Calculated properties

decomposition of adsorbed Zn(C$_2$H$_5$)$_2$ to adsorbed Zn(C$_2$H$_5$) and adsorbed C$_2$H$_5$ on the Ir(111) surface / RPBE//rev-vdW-DF2 (remark: it probably has a faster way to split; further bonds break past the saddle) / E$_{TS}$ − E$_{IS}$, with the adsorbed reactant as initial state: 0.03 eV / transition-state energy relative to the gas-phase reactant: -0.01 eV
dissociation of adsorbed CH$_3$CH(CH)NC(CH$_3$)NCH(CH)CH$_3$ into adsorbed CH$_3$CH(C)NC(CH$_3$)NCH(CH)CH$_3$ and H on Co(0001) / r2SCAN+rVV10//rev-vdW-DF2 (remark: the same calculation in rev-vdW-DF2 missed its lab check; its magnetic state may differ from rev-vdW-DF2's) / E$_{TS}$ − E$_{IS}$, with the adsorbed reactant as initial state: 0.93 eV
dissociation of adsorbed CH$_2$CH(CH$_2$)O into adsorbed CH$_2$CH(CH)O and H on Mo(111) / rev-vdW-DF2 (remark: this method missed its lab check) / E$_{TS}$ − E$_{IS}$, with the adsorbed reactant as initial state: 0.70 eV
the reaction SiF3N(CH3)2* → SiF2N(CH3)2* + F* on Si-terminated Mo3Si(110) / RPBE//rev-vdW-DF2 (remark: the barrier may be too low, as DFT didn't follow the whole path; DFT didn't follow the whole path; the reactant is unbound in this method, so this means little) / E$_{TS}$ − E$_{IS}$, with the adsorbed reactant as initial state: 0.76 eV